DFT-PBEsol run on HgBeC4N4S4 (I-4) finished: harmonic mean of the directional hole effective masses = 2.563 m_0, Hill-averaged shear modulus G_H = 4.18 GPa, polycrystalline Young's modulus (Hill) = 10.42 GPa, C11 = 23.22 GPa, C12 = 2.43 GPa
DFT-r2SCAN run on CuYTe2 (I-42d) finished: harmonic mean of the directional hole effective masses = 1.960 m_0
TASK run on ordered Cd0.75Zn0.25Te0.5S0.5 (Pmm2) finished: harmonic mean of the directional hole effective masses = 0.349 m_0
AK13 run on Cu2CaSiS4 (I-42m) finished: harmonic mean of the directional hole effective masses = 1.157 m_0
optB88-vdW run on MgInAlSeS3 (P1) (remark: doubtful) finished: harmonic mean of the directional hole effective masses = 1.272 m_0
r²SCAN+rVV10 run on ZnNa2SiTe4 (I-4) finished: harmonic mean of the directional hole effective masses = 0.437 m_0
rVV10 run on Pt3ZrS4Se4 (P3m1) finished: harmonic mean of the directional hole effective masses = 0.724 m_0, maximum phonon frequency at Γ (simulation cell) = 320.7 cm^-1
vdW-DF-C09 run on Mg3Ba3Sb2AsH3 (R3) finished: harmonic mean of the directional hole effective masses = 0.432 m_0, Hill-averaged shear modulus G_H = 26.87 GPa, polycrystalline Young's modulus (Hill) = 65.09 GPa, C11 = 95.15 GPa, C12 = 32.33 GPa
HLE17 run on Zr2Pt2GePb (R3m) finished: harmonic mean of the directional hole effective masses = 0.421 m_0
TASK run on WYN3 (Pm) finished: harmonic mean of the directional hole effective masses = 0.528 m_0
DFT-r2SCAN run on CdPbSSe (P6_3mc) finished: harmonic mean of the directional hole effective masses = 0.814 m_0
DFT-r2SCAN run on Sr4NBiO (I4mm) finished: harmonic mean of the directional hole effective masses = 0.375 m_0